Simulation summary

OH-terminated a-SiO2 (rearranged) after substitution of Cl for 2.8 OH per nm², periodic surface cell, 1.45 nm² in area by rev-vdW-DF2//r2SCAN+rVV10 (remark: a rebuilt layer, which a real surface needn't reach; one patch of a glass that a learned potential made) => shift of the vacuum level from the unmodified surface (against the potential deep in the slab) 0.74 eV
P21/c monoclinic ZrO2 with 3.12% La and 3.12% Ga cation-site substitution and 1.56% compensating O-site vacancies, zero pressure, one Zr30LaGaO63 SQS by PBEsol => mean static permittivity (at fixed strain) 21.2, lowest principal static permittivity (at fixed strain) 17.9, middle principal static permittivity (at fixed strain) 22.2, highest principal static permittivity (at fixed strain) 23.6